Calculated properties

Pt on Ga's site in InGaZnO4 in P2/m (with its cations ordered, net spin 0 μB at charge +1 and 1 μB at charge 0) was studied in DD-r2SCAN + one-dimensional multiphonon theory with HSE06 coupling (remark: a lower electronic state was found; such values missed their lab check badly, and real capture can be far faster), where its direct multiphonon hole capture cross-section at 300 K, charge state 0 equals 9.5e-17 cm².